Gd-doped wurtzite Al0.75Sc0.25N with Gd on 8.33% of cation sites (zero stress, one Al32Sc12Gd4N48 special quasirandom structure (SQS), single-domain) was studied in GGA-PBEsol (remark: not checked against measurements), where its elastic constant C11 equals 274 GPa, its elastic constant C12 equals 144 GPa, its elastic constant C13 equals 125 GPa, its elastic constant C33 equals 206 GPa and its elastic constant C44 equals 87 GPa.